With DD-PBE0 + transition-state theory with r2SCAN prefactors, we obtain for interstitial H in amorphous In-Ga-Zn oxide (In:Ga:Zn = 3:1:1) (mean over sites) (remark: a learned potential made the glass; not checked against measurements) a log₁₀ Γ (Γ in s⁻¹), minimum-barrier O-to-O proton hop, charge +1, T = 100 °C of 5.6, a log₁₀ Γ (Γ in s⁻¹), minimum-barrier O-to-O proton hop, charge +1, T = 250 °C of 7.7 and a log₁₀ Γ (Γ in s⁻¹), minimum-barrier O-to-O proton hop, charge +1, T = 400 °C of 8.9.
Calculations on CH2 on Si(100)-(2×1) with each dimer atom capped by a single Cl (intact molecule, surface coverage 0.85 nm^-2) with r2SCAN+rVV10 (remark: distant slab atoms move, so it may depend on the cell's size; at best metastable, as a reacted form is lower in r2SCAN+rVV10) yield a minimum C-Si distance between adsorbate C and surface Si of 1.94 Å, a minimum C-Cl distance between adsorbate C and surface Cl of 1.85 Å and a largest change in C–H bond distance upon adsorption of 0.011 Å.
With PBEsol on rescaled r2SCAN geometries, we obtain for the bound O–vacancy pair, with the vacancy on the Al site, in AlIr [Pm-3m] (remark: not checked against measurements; the real crystal is probably full of vacancies, unlike this ideal one) a base-10 logarithm of the number of vacancies per host atom needed to bind half of the oxygen atoms at 100 °C of -11.5, a base-10 logarithm of the number of vacancies per host atom needed to bind half of the oxygen atoms at 400 °C of -6.9 and a base-10 logarithm of the number of vacancies per host atom needed to bind half of the oxygen atoms at 800 °C of -4.7.
With ωB97M-V/SMD//B3LYP-D4 with 12 explicit outer waters, we obtain for the acid dissociation [Pb(HO2)(H2O)5]⁺ ⇌ [Pb(HO2)(OH)(H2O)2] + 2 H2O + H⁺ in water (ligand, in any protonation state: peroxide) (remark: this method missed its lab check; the method's mean absolute error on like measurements is 1.6 log units) a pK_a at 25 °C of 8.4 and a ΔrG⦵(25 °C) of 48.0 kJ/mol.